Calculated properties

formula & symmetry & functional & remark & net magnetization [μB/atom] \\
\hline
YZrF7 & P2_1, monoclinic & DFT (r2SCAN) & - & 0.00 \\
PaAl3 & Pm-3m, cubic & DFT (r2SCAN) & - & 0.00 \\
Hf2Zr7InC8Sb & R3m, rhombohedral & DFT (r2SCAN) & - & 0.00 \\
LiLaOTe & P4/nmm & r²SCAN+rVV10 & - & 0.00 \\
Ag4Zn3 & I4/mmm & DFT (r2SCAN) & - & 0.00 \\
Ta2Au6Al & Fmmm, orthorhombic & DFT (r2SCAN) & - & 0.00 \\
Ni6PtSi & Fm-3m, cubic & DFT (r2SCAN) & - & 0.44 \\
CsNa2Ba2H5Br2 & I4/mmm & DFT (r2SCAN) & - & 0.00 \\
SrHf(BO3)2 & P-31c, trigonal & r²SCAN+rVV10 & - & 0.00 \\
Li2Ba2AgAsTe2 & P6_3mc, hexagonal & r²SCAN+rVV10 & - & 0.00 \\
Zr2NbTe3 & P-62m, hexagonal & r²SCAN+rVV10 & - & 0.00 \\
Sc5SiTe5 & C2/m, monoclinic & r²SCAN+rVV10 & - & 0.00 \\
KIr2O4 & P21/m & DFT (r2SCAN) & the magnetic order is undecided & 0.00 \\
Sc3Hf2N4 & C2/m, monoclinic & DFT (r2SCAN) & - & 0.00 \\
Ge3W2MoO12 & C2/m, monoclinic & r²SCAN+rVV10 & - & 0.00 \\
CuHf3V8O24 & P-1 & hybrid DFT (HSE06) & - & 0.00 \\
Co3Mn4O14 & C2 & r²SCAN+U+rVV10 & - & 0.00 \\
Li3Sb(OH)6Cl2 & P321, trigonal & r²SCAN+rVV10 & - & 0.00 \\
KReN2 & Cmce, orthorhombic & r²SCAN+rVV10 & - & 0.00 \\
Tb4Al13 & Im-3m, cubic & DFT (r2SCAN) & 4f moments left out & 0.00 \\
Ba4As2Se & Pbam & DFT (r2SCAN) & - & 0.00 \\
Sr3GaN3 & P6_3/m, hexagonal & r²SCAN+rVV10 & - & 0.00 \\
CsCl-type MgAg & - & DFT (r2SCAN) & - & 0.00 \\
ordered Sn0.75Ge0.25O2 & P-42_1m, tetragonal & DFT (r2SCAN) & - & 0.00 \\